Calculated properties

Within r2SCAN, Hg substituting for Al in Ba2Al in I4/mmm (1 in 9) (remark: doubtful) is found to have a substitution energy of -1.08 eV. Sc substituting for Sn in kesterite Cu2ZnSnSe4 in I-4 (1 in 5) was studied in HSE06, where its calculated widest DOS gap near the Fermi level EF equals 0.961 eV and its calculated energy gap between occupied and unoccupied states equals 0.000 eV. When undoped Cu2ZnSnSe4 (I-4) is measured, the band gap is 1.0 eV (direct). Within PBEsol, Fe2Ru3Co4Ni in Pm is found to have a D_calc of 10.34 g/cc, a mean NN distance of 2.408 Å, a length of lattice vector a of 6.514 Å, a b lattice parameter of 2.630 Å, a unit-cell edge length c of 6.653 Å and an interaxial angle β in the conventional cell of 92.25 deg. Hf3V3Ag4 in Amm2 was studied in MACE-MPA-0 (machine-learned potential), where its G_VRH equals 30.04 GPa, its VRH Young's modulus equals 81.64 GPa, its highest Gamma-point phonon wavenumber of the calculated cell equals 172.8 cm⁻¹, its V3Ag2–Hf3Ag2 mixing energy (I4/mmm endmembers as reference) equals -16.01 meV/atom, its isotropic Poisson ratio (VRH) equals 0.359 and its longitudinal wave speed cL in a polycrystal equals 3.608 km/s. Within LDA, RhPdGa in No. 107 is found to have a near-Fermi-level density of states (DOS, window half-width ≈ 0.4 eV) of 0.693 states/eV per atom. Within LDA+SOC, UReB4(010) in No. 65 (9.3 Å slab) (remark: doubtful: it includes the strain energy of another functional's geometry) is found to have a surface energy of 3.21 J/m^2. The point defect Cu_Fe (next to 8 Fe) in D03 Fe3Ge (1 in every 24 substituted) was studied in r2SCAN, where its length of lattice vector a equals 5.761 Å, its ⟨dNN⟩ (dopant site, 8-fold coordination) equals 2.457 Å and its relative variation of the volume per atom equals 0.429 %. Hf2TiSiC4 in No. 156 was studied in r²SCAN+D3(BJ), where its calculated widest DOS gap near the Fermi level EF equals 1.079 eV and its calculated energy gap between occupied and unoccupied states equals 1.079 eV.